Simulation summary

Within rev-vdW-DF2, CH₃C* → CH₃* + C* on Mo(321) (remark: this method missed its lab check) is found to have an activation barrier relative to the adsorbed reactant of 1.11 eV.
Within r2SCAN-D4//ωB97X-D3(BJ), the gas-phase dissociative electron attachment e⁻ + Hdmpd → CH3CCHC(CH2)CH3 + CH3⁻ (parent molecule: 2,4-dimethyl-1,3-pentadiene) (remark: not checked against measurements) is found to have a thermodynamic threshold energy at 0 K of 3.78 eV.
The ligand transfer O* + SO2Cl2 → O-SO2Cl* + Cl*, which hands Cl to a top Al atom (originally bonded to 3 O) on bare amorphous Al₂O₃ surface (periodic surface cell, 1.11 nm² in area) was studied in r2SCAN+rVV10 (remark: one patch of a glass that a learned potential made), where its new chlorine–aluminum bond length in the product equals 2.11 Å and its new sulfur–oxygen bond length in the product equals 1.50 Å.
thermal ALD of Ir on Ir(111) from Ir(EtCp)(chd), then H2O2 (doses: 10 Pa for 2 s then 100 Pa for 10 s, with 5 s purges, chd: 1,3-cyclohexadiene) was studied in a mean-field microkinetic model on r2SCAN+rVV10//rev-vdW-DF2 (worse than guessing on published processes) (remark: this model missed its lab check; the model has no sink for the precursor's carbon, so any that stays limits growth; no sign that the precursor is stable), where its maximum ALD window temperature in a 50–400 °C scan equals 400 °C.
the reaction [Cd(H₂O)₇]²⁺ + C₂H₂N₃⁻ ⇌ [Cd(C₂H₂N₃)(H₂O)₅]⁺ + 2 H₂O in aqueous solution (ligand, in any protonation state: 1,2,4-triazole) was studied in r2SCAN-D4/SMD//B3LYP-D4 with 12 explicit outer waters (remark: the same calculation in ωB97M-V/SMD missed its lab check; the method's mean absolute error on like measurements is 1.9 log units), where its log K for binding at 25 °C equals 6.3.
Within r2SCAN + spin-orbit coupling + Boltzmann transport with a constant mean free path, cubic Li₂AgPb [F-43m, #216] (r2SCAN-relaxed structure) (remark: the same calculation in r2SCAN missed its lab check) is found to have a 295 K ordinary Hall coeff. (low field, − for electrons, + for holes) of 3.03 ×10⁻¹⁰ m³/C.
Within rev-vdW-DF2, a (10-12)-oriented hexagonal WAl₅ surface [P6₃22, #182] (outer planes as cut: Al2/Al2/AlW/Al2 at depths of 0.0/0.5/1.0/1.5 Å) (remark: not checked against measurements) is found to have a specific surface energy (at mid-range chemical potentials) of 1.71 J/m², a specific surface energy (Al-poor limit) of 1.73 J/m² and a specific surface energy (Al-rich limit) of 1.69 J/m².
The reaction Br(g) → Br(surface) on initially bare Si(100), with buckled dimers (p(2×2)), after adsorbing 10.2 Br per nm² (1.18 nm² cell) was studied in r2SCAN+rVV10 (remark: this method missed its lab check on metals; a rebuilt layer, which a real surface needn't reach), where its average ΔE of reaction over the coverage range from zero to the present coverage equals -3.09 eV.
The Al–N complex (Al_Hf–N_O) in baddeleyite-type hafnium oxide (charge -1, spin 1/2, on the O site with 3 Hf at a mean 2.08 Å, about C1 symmetry, nucleus: Al with 5 O at 1.85 to 2.12 Å and 1 N at 1.99 Å, part of the defect, 1.99 Å from the atom with the most spin) was studied in DD-PBE0 on HSE06 geometries (remark: this charge is never the stable one; the isotropic part lacks core polarization), where its isotropic component of the aluminum-27 hyperfine interaction equals -34.1 MHz and its axial hyperfine coupling constant b of ²⁷Al with A∥ = a + 2b equals 0.61 MHz.
Within ωB97M-V/SMD//B3LYP-D4, HF₂⁻-mediated Si–Ge bond scission in the SiGe model cluster Si(SiH₃)₂(OH)-GeH₃ in water (3 added explicit waters, c(etchant) = 1 mol/L, along the associative path) (remark: this method missed its lab check; the change with temperature is unreliable; rough, as its top isn't a saddle; ωB97M-V's barriers for Ge and SiGe are far above those from measured etch rates) is found to have a Gibbs free energy of activation ΔG‡ at 80 °C for the greatest climb from the reactants or any previously reached minimum of 66.9 kJ mol⁻¹ and a log10 of the Eyring rate constant per bond (s⁻¹) at 80 °C and 1 M etchant of 3.0.
Within ωB97M-V//ωB97X-D3(BJ), the gas-phase dissociation CrOBr2⁺ → CrBr2⁺ + O (remark: not checked against measurements; unsure, as CCSD(T) disagrees; spin-contaminated) is found to have an energy of dissociation at 0 K of 3.56 eV.
Within r2SCAN+rVV10, a free-standing (101) film of 6 cation layers cut from rutile (P42/mnm) SnO2 (with 1 HCl taken up on each face per 27 Å² cell) (remark: not checked against measurements) is found to have an avg. cation Bader charge, cation layer no. 1 from surface, avg. of both faces of 2.51 e, an avg. cation Bader charge, cation layer no. 2 from surface, avg. of both faces of 2.60 e and an avg. cation Bader charge, cation layer no. 3 from surface, avg. of both faces of 2.60 e.
Within a collision-limit estimate on PBE0-D3(BJ), the gas-phase reaction Si(NMe2)(OiPr)3 → Si(OiPr)3 + NMe2 (remark: not checked against measurements) is found to have an upper limit of log10 k∞ (k∞ in s⁻¹) at 200 °C of -24.5, an upper limit of log10 k∞ (k∞ in s⁻¹) at 300 °C of -16.7 and an upper limit of log10 k∞ (k∞ in s⁻¹) at 400 °C of -11.2.
aqueous [Ti(OH)2(H2O)4]⁺ (octahedral, doublet) was studied in ωB97M-V/SMD//B3LYP-D4 with 12 explicit outer waters, where its ⟨Σq_IAO⟩ of the outer waters equals 0.33 e.
Within r2SCAN+rVV10, a zero-bias MIM junction of FE Hf₀.₅Zr₀.₅O₂(001) (Pca2_1) with W(110) on both sides (6 cation planes thick, ordered alloy, bcc W strained to fit the film, abrupt single-domain model, polarization counted from cubic fluorite, planes counted from the interface that the polarization points away from) (remark: not checked against measurements) is found to have a polar cation–anion off-centring along the film normal in cation layer 2 of 0.30 Å, a polar cation–anion off-centring along the film normal in cation layer 3 of 0.31 Å, a polar cation–anion off-centring along the film normal in cation layer 4 of 0.32 Å and a polar cation–anion off-centring along the film normal in cation layer 5 of 0.32 Å.
hexagonal YPdIn [P-62m, #189] (r2SCAN-relaxed structure) was studied in DFT (PBEsol), where its mean Fermi velocity v_F equals 4.30 ×10⁵ m/s.
Within HSE06 on r2SCAN geometries, a Ga atom (neighbours O at 1.84, 1.87 and 1.87 Å; nearest metal Zn at 3.16 Å; 1.81 Å from the defect) with the most spin in its sphere at an O vacancy (charge +1; the missing O was bonded to 1 In, 1 Ga and 2 Zn; nearest metals Ga at 1.8 Å, In at 2.1 Å, Zn at 2.3 Å, Zn at 2.5 Å and In at 3.6 Å) in a-InGaZnO₄ obtained at a quenching rate of 270 K ps⁻¹ (remark: a learned potential made the glass; this form is never the stable one in HSE06) is found to have an atomic s spin population ρ_s in the PAW sphere of 0.073 electrons, a p spin population ρ_p inside the atom's PAW sphere of 0.079 electrons and a d-projected spin population within the atomic PAW sphere of 0.013 electrons.
Within ωB97X-D3(BJ), gaseous Rh(CH3O)(CO)2 is found to have a net dipole moment of 0.38 D.
the Σ51 (117)[1-10] symmetric tilt grain boundary in fcc Au was studied in DFT (r2SCAN) (remark: not checked against measurements), where its work of separation equals 1.72 J/m².
titanium-doped ZrO₂, monoclinic P21/c polymorph, 6.25% cation-site doping (on a (111) polar-phase template at +3% epitaxial strain, in its own energetically favored orientation, one Zr₃₀Ti₂O₆₄ quasirandom configuration) was studied in r2SCAN+rVV10, where its volumetric mass density equals 5.876 g cm⁻³ and its effective polar-mode frequency equals 326 cm⁻¹.
the gas-phase dissociative electron attachment e⁻ + HCOOMe → OCH3⁻ + HCO (parent molecule: methyl formate) was studied in ωB97M-V//ωB97X-D3(BJ) (remark: not checked against measurements), where its thermodynamic threshold energy at 0 K equals 2.74 eV.
solid Al(C11H20N2)(Me)3 (C11H20N2 has SMILES CC(C)(C)n1[c-][n+](C(C)(C)C)cc1) (molecular crystal in the P21/c structure, primitive cell of 4 formula units) was studied in rev-vdW-DF2 (remark: this method missed its lab check on differences between like compounds; this functional's sublimation energies depend on the pseudopotentials), where its energy of sublimation in the static-lattice approximation equals 125.8 kJ mol⁻¹, its Δ_subH at 298 K (approximated by static Δ_subE − 2RT) equals 120.8 kJ mol⁻¹, its cohesive energy of the crystal relative to unrelaxed molecules equals 129.7 kJ mol⁻¹ and its conformational energy change from the in-crystal to the relaxed gas-phase geometry equals -3.9 kJ mol⁻¹.
Within transition-state theory on rev-vdW-DF2//r2SCAN+rVV10 (no better than guessing on published processes), the initial uptake of (2,4-dimethylpentadienyl)(ethylcyclopentadienyl)ruthenium after the inhibitor butanethiol (100 Pa; a full layer wherever it stays) on bare (100) face of TiN vs. amorphous SiO₂ with 4.1 OH per nm² (10 Pa precursor partial pressure) (remark: this method missed its lab check on sticking probabilities; first steps on ideal surfaces, not a film's selectivity; one patch of a glass that a learned potential made; the slab has a lower form; this approach missed its lab check on selectivity; uptake on SiO2 is rough; uptake on TiN(100) is rough) is found to have a decimal log of the ratio of uptake rates on TiN(100) and on SiO₂ at 250 °C of -70.6 and a decimal log of the ratio of uptake rates on TiN(100) and on SiO₂ at 350 °C of -60.3.
SiGe oxide etching by aqueous HF plus H₃O⁺ (cluster Ge(OH)₃-OSi(OH)₃, Ge-O bond broken) (reactants plus 3 explicit H2O, preformed etchant complex conc. 1 M, associative mechanism) was studied in ωB97M-V/SMD//B3LYP-D4 (remark: this method missed its lab check), where its gas-phase electronic energy component of the Gibbs free energy of activation at 25 °C equals -144.6 kJ mol⁻¹, its implicit solvation term in ΔG‡ (25 °C) equals 98.8 kJ mol⁻¹, its zero-point component ΔE_ZPE of the Gibbs activation energy at 25 °C equals 15.0 kJ mol⁻¹, its thermal correction to ΔH‡ at 25 °C (ZPE not included) equals -3.5 kJ mol⁻¹ and its −TΔ‡S (25 °C) equals 65.0 kJ mol⁻¹.